First-principles data

| crystal | system | functional | remark | distance from Hf to its nearest bonded O neighbour [angstrom] | Hf-O bond length (max) [angstrom] | surface–adsorbate Hf–N bond length [angstrom] |
|---|---|---|---|---|---|---|
| bare, unpassivated (001) surface of the monoclinic polymorph of HfO$_{2}$ | surface Hf atom (bonded to 5 O, and to N of the adsorbate; 0.8 Å below the adsorbate-free surface's top heavy atom) beside intact adsorbed N2H4, coverage 0.95 per nm² | r2SCAN+rVV10 | the surface is metastable, as it has a lower form | 1.97 | 2.42 | 2.34 |